DFT results

According to rev-vdW-DF2, the band of the Mo-O stretch of O bonded to Mo (one mode per cell) at the reacting site before the step O-MoOCl3* + H2O → O-MoOCl2(OH)* + HCl (earlier: MoOCl4 binds at O-H and loses Cl as HCl) on α-cristobalite SiO2(101) slab bearing 4.9 single silanols (≡Si-OH) per square nanometer of surface (cell area 1.6 nm²) has an average length of the stretching bonds of 1.666 Å.